Computed values

crystal & symmetry & system & method & lowest zone-center optical phonon frequency (negative if imaginary) [cm^-1] \\
\hline
Mg$_{2}$ZrVS$_{6}$ & R3, rhombohedral & - & PET-OMat-S (machine-learned potential) & 92.25 \\
CaHgCl$_{3}$ & R3c, rhombohedral & - & PET-MAD-S 1.6 (machine-learned potential) & -101.5 \\
Zn$_{2}$SnSiN$_{4}$ & Pc, monoclinic & - & MACE-MPA-0 (machine-learned potential) & 105.0 \\
Co$_{9}$Pd & Amm2, orthorhombic & - & PET-OMat-S (machine-learned potential) & 128.3 \\
Sr2TiNbO6 & P4/mmm & - & MACE-MPA-0 (machine-learned potential) & 72.72 \\
Al$_{2}$TeSe & P$\bar{6}$m2, hexagonal & - & DFT-LDA & 14.71 \\
GeCO4 & F-43m & - & SevenNet-l3i5+D3(BJ) (machine-learned potential) & -243.6 \\
half-Heusler TiPtGe & F-43m & +1% biaxial strain in the (111) plane & r²SCAN & 190.2 \\
Ca$_{4}$PBiO & I4mm, tetragonal & on the lattice of Ca4AsBiO & MACE-MPA-0 (machine-learned potential) & 67.08 \\
Mo$_{3}$WS$_{8}$ & Pmm2, orthorhombic & - & vdW-DF-C09 & 37.76 \\
anti-Ruddlesden–Popper Ca4As2O & I4/mmm & - & MACE-MPA-0 (machine-learned potential) & 88.18 \\
Y2GeHfO7 & Cm & - & r²SCAN & 99.59 \\
CdSb-type zinc monoantimonide & - & -2% uniaxial strain along [100] & MACE-MPA-0+D3(BJ) (machine-learned potential) & 33.87 \\
Ir$_{2}$Pd$_{2}$Si$_{3}$Ge & Pm, monoclinic & - & PET-OMat-S (machine-learned potential) & 83.32 \\
Ge$_{2}$SSe$_{3}$ & C2, monoclinic & - & SevenNet-0 (machine-learned potential) & 43.47 \\
InGa$_{3}$TeSe$_{3}$ & P3m1, trigonal & +3.6% shear strain between [1-100] and [11-20] & MACE-MPA-0+D3(BJ) (machine-learned potential) & 20.12 \\
Sc$_{4}$InN$_{5}$ & R$\bar{3}$m, rhombohedral & - & MACE-MPA-0 (machine-learned potential) & 88.87 \\
Y2BiO2 & I4/mmm & +1.5% biaxial strain in the (001) plane, other dimensions held & PET-OMAD-S (machine-learned potential) & 52.63 \\
Ni6BSn2 & P-62m & - & MACE-MPA-0 (machine-learned potential) & 86.09 \\
GeSiO$_{4}$ & Cmmm, orthorhombic & on the lattice of SnSiO4 & GGA-PBEsol & 166.2 \\
Mg$_{2}$GeSiO$_{6}$ & R3, rhombohedral & - & r²SCAN & 248.4 \\
MoAl$_{2}$ & P4/mmm, tetragonal & +1.5% biaxial strain in the (001) plane & GGA-PBEsol & 157.1 \\
nickel(II) selenide (NiSe) & P6$_{3}$mc, hexagonal & - & GGA-PBEsol & 59.81 \\
Al$_{2}$NP & R3m, rhombohedral & +0.8% uniaxial strain along [1-100] & r²SCAN & 162.6 \\